{"formula": "ClF3 on unpassivated, bare W(110)", "case": "coverage 0.88 per nm², reacted: split into Cl (on W) and 3 × F (on W), 3 Cl-F bonds opened", "xc": "r²SCAN+rVV10", "net atomic (Bader) charge on the original adsorbate atoms [e]": -2.84, "ΔΦ_ads [eV]": -0.14}
{"formula": "La-doped wurtzite Al0.75Sc0.25N with La on 8.33% of cation sites", "case": "(0001) film, equibiaxial strain +2%, one SQS realization (Al32Sc12La4N48), single polarization domain", "xc": "r2SCAN meta-GGA", "remark": "not checked against measurements", "elastic modulus C11 [GPa]": 251, "elastic modulus C12 [GPa]": 120, "elastic modulus C13 [GPa]": 115, "elastic modulus C33 [GPa]": 200, "elastic modulus C44 [GPa]": 93}
{"formula": "TiN (100), bare", "case": "bis(ethylcyclopentadienyl)ruthenium adsorbed on a full inhibitor layer of butyltrihydroxysilane (bound by Si(nBu)(OH)3 → SiC4H11O3* + ½ H2; 5.6 per nm²), A = 1.78 nm² per cell", "xc": "r²SCAN+rVV10", "remark": "its electronic state is in doubt", "closest approach of the molecule's C to any inhibitor H atom [Å]": 2.74, "elevation of the precursor's Ru above the highest non-hydrogen atom of the undisturbed layer [Å]": 3.6, "net QTAIM (Bader) charge of the adsorbed species [e]": 0.01}
{"formula": "bare α-Al2O3(0001)", "case": "C atom (bonded to H and 2 C, and to Al of the surface) of intact adsorbed benzene, coverage 0.73 per nm²", "xc": "r²SCAN on r²SCAN+rVV10 geometries", "C Bader charge (ground state) [e]": -0.29, "final-state Bader charge of C, including the core-hole charge [e]": -1.39, "adsorbate's uptake of Bader electrons in response to core ionisation (overstates the charge transfer)": 0.11}
{"formula": "P–Ru pair (neutral atoms, isolated)", "case": "lowest-energy spin-unrestricted solution found", "xc": "scalar-relativistic r²SCAN", "spin-squared expectation value ⟨S²⟩ at 0.5 Å": 3.75, "spin-squared expectation value ⟨S²⟩ at 0.6 Å": 3.76, "spin-squared expectation value ⟨S²⟩ at 0.7 Å": 3.76, "spin-squared expectation value ⟨S²⟩ at 0.8 Å": 3.76, "spin-squared expectation value ⟨S²⟩ at 0.9 Å": 3.76, "spin-squared expectation value ⟨S²⟩ at 1 Å": 0.76}
{"formula": "the gas-phase reaction TeH(NiPr2) → Te + HNiPr2", "xc": "ωB97M-V//PBE0-D3(BJ)", "remark": "not checked against measurements; the products need a change of spin", "ΔH‡ (298 K), one step [kJ/mol]": 138.6, "Δ‡G (one step, 298 K, 1 bar) [kJ/mol]": 140, "Δ‡G (one step, 500 K, 1 bar) [kJ/mol]": 141, "Δ‡G (one step, 700 K, 1 bar) [kJ/mol]": 143}
{"formula": "HCOOH adsorbed on silicon (100)-(2×1) with one OH and one H on every dimer, the OH groups lined up on the same side of the row", "case": "molecular adsorbate, areal density 0.85 nm⁻²", "xc": "r²SCAN+rVV10", "remark": "at best metastable, as a reacted form is lower in r2SCAN+rVV10", "deformation energy of the substrate [eV]": 0.15, "adsorbate deformation energy [eV]": 0.07, "interaction energy between the distorted adsorbate and distorted surface [eV]": -0.95, "dispersion component of the adsorption energy from the nonlocal correlation functional [eV]": -0.17, "zero-point energy change upon adsorption (ΔZPE) [eV]": 0.04, "ω_max of the adsorbate (harmonic) [cm⁻¹]": 3042}
{"formula": "hydrolysis of the Si–Ge bond in the SiGe cluster model SiHF2-GeH3 by H2O in aqueous solution", "case": "associative reaction in pure water with 3 more waters included explicitly", "xc": "LC-ωPBE-D3(BJ)/SMD//B3LYP-D4", "remark": "this method missed its lab check", "relative Gibbs energy of the pre-reactive complex (25 °C, separated reactants as zero) [kJ/mol]": 22.4, "free energy of activation from the separated reactants to the first transition state at 25 °C (Si–O bond formation with 2 hydrogen transfers) [kJ/mol]": 44.9, "Gibbs free energy of the intermediate (adduct) relative to the separated reactants at 25 °C [kJ/mol]": 24.2, "Gibbs free energy ΔG at 25 °C of the second transition state, involving cleavage of the Si–Ge bond and 2 hydrogen transfers, referenced to infinitely separated reactants [kJ/mol]": 82.1, "Gibbs free energy of the product complex relative to the separated reactants at 25 °C [kJ/mol]": -84.5}